{"compound": "SnCO4(100)", "space_group": "I-4, tetragonal", "system": "thickness t = 9.7 Å", "method": "PBE", "E_surf [J/m²]": -0.3}
{"compound": "Ga2AlB2P5", "space_group": "R3m", "method": "HSE06", "theoretical band-gap energy [eV]": 1.5}
{"compound": "SiC", "space_group": "Cm, monoclinic", "system": "neutral V_C center (next to 3 C), 30-atom supercell, Si-rich conditions", "method": "MACE-MPA-0 (machine-learned potential)", "E_form [eV]": 1.3}
{"compound": "cubic Li3Bi", "system": "neutral V_Li center (next to 4 Bi and 4 Li), 32-atom supercell, Li-rich conditions", "method": "PBE", "E_form [eV]": 0.9}
{"compound": "SnSi4Ge5", "space_group": "Cm, monoclinic", "system": "P_Ge center (next to 4 Si), site fraction 1/15", "method": "PBEsol", "unit-cell parameter c [Å]": 4.012, "avg. dopant–NN distance (4 neighbors) [Å]": 2.355, "volumetric strain based on volume per atom [%]": -0.890}
{"compound": "NaAlGe(100)", "space_group": "P4/nmm, tetragonal", "system": "thickness t = 10.4 Å", "method": "r²SCAN", "remark": "doubtful: it includes the strain energy of another functional's geometry", "E_surf [J/m²]": 0.6}
{"compound": "Nb", "space_group": "Im-3m", "system": "(001) surface, 4.9 Å film", "method": "PBEsol", "average nearest-neighbor distance [Å]": 2.716, "slab thickness between the outermost nuclei [Å]": 2.850, "minimum interatomic distance [Å]": 2.716}
{"compound": "tetragonal PbTiO3", "system": "Zr_Ti center, site fraction 1/6", "method": "PET-OMat-S+D3(BJ) (machine-learned potential)", "remark": "doubtful: it relaxed to a cell whose proportions differ from the given one's by over 8%", "substitution energy E_sub [eV]": -0.8}
{"compound": "CsPbICl2", "space_group": "P4/mmm, tetragonal", "method": "r²SCAN", "mass per unit volume [g/cm³]": 4.322, "average nearest-neighbor distance [Å]": 3.151, "length of lattice vector a [Å]": 5.696, "unit-cell parameter c [Å]": 6.371, "average nearest-neighbor distance around Cl (CN = 2) [Å]": 2.848, "average nearest-neighbor distance around I (CN = 2) [Å]": 3.186}
{"compound": "Al2AsSb", "space_group": "R3m, rhombohedral", "system": "Zn_Al center (next to 3 As and 1 Sb), site fraction 1/16", "method": "PBEsol", "theoretical max. energy gap near E_F [eV]": 0.757, "theoretical energy gap between occupied and unoccupied states [eV]": 0.000}
{"compound": "In3PAs2(11-20)", "space_group": "P3m1, trigonal", "system": "thickness t = 8.6 Å", "method": "LDA", "EA [eV]": 4.2}
{"compound": "ZrSiC2", "space_group": "P63mc", "system": "(10-10) surface, 11.4 Å film", "method": "r²SCAN", "remark": "doubtful: the gap is so narrow that the bands may be crossed or inverted", "theoretical direct gap E_g,dir [eV]": 0.307}
{"compound": "NiSi2", "system": "(111) slab, thickness ≈ 9 Å, Cu substituted for the outermost Si", "method": "LDA", "electronic density of states near the Fermi level (within about 0.2 eV) [states/eV per atom]": 0.415}
{"compound": "SnSiC2", "space_group": "P3m1, trigonal", "method": "PBE", "length of lattice vector a [Å]": 3.348, "unit-cell parameter c [Å]": 11.02, "mass per unit volume [g/cm³]": 5.302, "average nearest-neighbor distance [Å]": 1.985, "minimum interatomic distance [Å]": 1.860}
{"compound": "Al2CTe", "space_group": "R3m", "system": "(11-20) surface, 5.5 Å film", "method": "PBE", "ionization energy [eV]": 4.4}
{"compound": "ZnSb2(001)", "space_group": "Pa-3, cubic", "system": "thickness t = 9.8 Å", "method": "r2SCAN+D4", "electronic density of states near the Fermi level (within about 0.2 eV) [states/eV per atom]": 0.348}